DFT results

Within r²SCAN, NaLiBaZn [P4mm] is found to have a formation energy of 0.0 eV per atom.
orthorhombic Cl1 S1 Sc1 [Pmmn, no. 59] was studied in r²SCAN, where its formation energy equals -2.3 eV per atom.
rhombohedral Ga3 O7 Sb1 [R-3c, no. 167] (element: Sb) was studied in a learned potential, harmonic, on a structure that the potential relaxed and DFT didn't, where its lowest optical phonon at Γ (negative if imaginary) by a learned potential equals -85 cm⁻¹, its highest phonon at Γ without the LO shift by a learned potential equals 851 cm⁻¹, its lowest phonon among the waves that double the cell (negative if imaginary) by a learned potential equals -51 cm⁻¹, its most imaginary phonon (negative, or 0 if there is none) by a learned potential equals -85 cm⁻¹ and its top of the phonon spectrum by a learned potential equals 861 cm⁻¹.
Within r2SCAN+rVV10, (SCl2)(Br2) [P2/c] is found to have a density of 3.00 g/cm³ and a cohesive energy of 1.89 eV/atom.
Within rev-vdW-DF2, tetragonal Cl2 O1 Pd2 [I4_1/amd, no. 141] is found to have a formation energy of -0.6 eV per atom.
Within PBEsol, hexagonal B1 Be1 Zr1 [P-6m2, no. 187] is found to have a volume of 11 Å³ per atom.
Within r2SCAN+D4, orthorhombic Br1 Lu1 Se1 [Pmmn, no. 59] is found to have a magnetic moment of 0.0 μB per atom.
rhombohedral Ba3 C1 Cl4 N2 [R-3m, no. 166] was studied in r2SCAN+rVV10, where its highest vibration at Γ, without the longitudinal shift equals 2030 cm⁻¹.